DFT results

crystal, space group, system, method, result
Ti4Cu2O, Fd-3m, (111) surface, DFT (r2SCAN), meta-GGA (r2SCAN) adsorption energy for *H -1.31 eV
NiCu2Ga5, R-3m, "(10-14) surface, slab: large", DFT (r2SCAN), meta-GGA (r2SCAN) adsorption energy for *H -0.20 eV; r2SCAN E_ad(CO) -1.17 eV; atomic hydrogen adsorption energy minus CO adsorption energy from the r²SCAN meta-GGA 0.97 eV
epsilon-Cu3Sn(0 1 0) surface, No. 63, -, DFT (r2SCAN), meta-GGA (r2SCAN) adsorption energy for *H -0.38 eV; r2SCAN E_ad(CO) -0.81 eV; atomic hydrogen adsorption energy minus CO adsorption energy from the r²SCAN meta-GGA 0.43 eV
BaMo2O5, P2/m, "(100) surface, slab: large", DFT (r2SCAN), meta-GGA (r2SCAN) adsorption energy for *H -0.78 eV; meta-GGA (r2SCAN) adsorption energy for *N -1.13 eV; r2SCAN adsorption energy of H relative to that of N 0.35 eV
NiCu4Zn4(3 0 1) surface, No. 139, slab: large, DFT (r2SCAN), meta-GGA (r2SCAN) adsorption energy for *H -0.38 eV; meta-GGA (r2SCAN) adsorption energy for *S -1.39 eV; r2SCAN adsorption energy of H relative to that of S 1.01 eV
Ni2PtCu2Al5, No. 166, -, DFT (r2SCAN), meta-GGA (r2SCAN) adsorption energy for *H -0.31 eV; r2SCAN E_ad(CH3) 0.76 eV; atomic hydrogen adsorption energy minus CH3 adsorption energy from the r²SCAN meta-GGA -1.07 eV
Ni2GaAlSi, No. 156, slab: large, DFT (r2SCAN), meta-GGA (r2SCAN) adsorption energy for *H -0.34 eV; atomic hydrogen adsorption energy minus CO adsorption energy from the r²SCAN meta-GGA 0.90 eV
Pd3Pb3Bi4(0 6 1) surface, No. 63, slab: large, DFT (r2SCAN), meta-GGA (r2SCAN) adsorption energy for *H 0.19 eV
LuScSb2, No. 141, slab: large, DFT (r2SCAN), meta-GGA (r2SCAN) adsorption energy for *H 0.85 eV; r2SCAN E_ad(CO) -0.78 eV; atomic hydrogen adsorption energy minus CO adsorption energy from the r²SCAN meta-GGA 1.63 eV
NiCuBe2(1 1 0) surface, No. 225, slab: large, DFT (r2SCAN), meta-GGA (r2SCAN) adsorption energy for *H -0.63 eV; r2SCAN E_ad(CH3) 0.40 eV; atomic hydrogen adsorption energy minus CH3 adsorption energy from the r²SCAN meta-GGA -1.04 eV
Mg2FeTi3N6, C2/m, (100) surface, DFT (r2SCAN), meta-GGA (r2SCAN) adsorption energy for *H -0.32 eV; r2SCAN E_ad(OH) -0.43 eV; atomic hydrogen adsorption energy minus OH adsorption energy from the r²SCAN meta-GGA 0.11 eV
NiPd3Hg2Al3(0 0 1) surface, No. 38, slab: large, DFT (r2SCAN), meta-GGA (r2SCAN) adsorption energy for *H 0.34 eV; meta-GGA (r2SCAN) adsorption energy for *O 1.74 eV; r2SCAN adsorption energy of H relative to that of O -1.40 eV